DFT results

Calculations on tetragonal cobalt silver silicide (Co$_2$AgSi$_2$) [P4/mbm] with MACE-MPA-0 (machine-learned potential) yield an E$_f$ of -0.3 eV/atom.
With PET-OMAD-S (machine-learned potential), we obtain for orthorhombic intermetallic Ir$_6$Cu$_3$MgZn$_2$ [Cmm2] an E$_f$ of -0.1 eV/atom.
Calculations on cubic palladium platinum silicide (PdPtSi) [F$\bar{4}$3m] with DFT (PBEsol) yield a bulk modulus of 208 GPa.
With r²SCAN+SOC, we obtain for tetragonal yttrium cobalt phosphide (YCo$_2$P$_2$) [I4/mmm] a magnetic moment of 0.3 Bohr magnetons per atom.